Simulation summary

crystal	space group	functional	calculated minimum vertical gap between the valence and conduction bands [eV]	crystallographic density Dx [g cm⁻³]
SrLaGaTcO6	P-43m, no. 215	HSE06	3.04	6.77